formula	space group	theory	result
Tl2ThI4Br2	C2/m	r²SCAN+rVV10	field gradient Vzz (I) -7.43 ×10²¹ V/m²; field gradient's asymmetry (I) 0.29; quadrupole coupling size (I) 124 MHz; highest NQR line (I) 36.5 MHz; field gradient Vzz (Br) 2.63 ×10²¹ V/m²; field gradient's asymmetry (Br) 0.33
C5H6N2O4	C2/c	r²SCAN+rVV10	field gradient Vzz (N) -2.54 ×10²¹ V/m²; field gradient's asymmetry (N) 0.02; quadrupole coupling size (N) 1.25 MHz; highest NQR line (N) 0.948 MHz
RbAgCoCl4	P21/m	r²SCAN+U+rVV10	field gradient Vzz (Rb) -1.83 ×10²¹ V/m²; field gradient's asymmetry (Rb) 0.15; quadrupole coupling size (Rb) 5.90 MHz; highest NQR line (Rb) 2.96 MHz; field gradient Vzz (Ag) -4.91 ×10²¹ V/m²; field gradient's asymmetry (Ag) 0.76
Sc3Mg2Cu2	Cmmm	DFT-r2SCAN	field gradient Vzz (Mg) 0.66 ×10²¹ V/m²; field gradient's asymmetry (Mg) 0.84; quadrupole coupling size (Mg) 3.18 MHz; highest NQR line (Mg) 0.862 MHz; field gradient Vzz (Cu) -5.51 ×10²¹ V/m²; field gradient's asymmetry (Cu) 0.77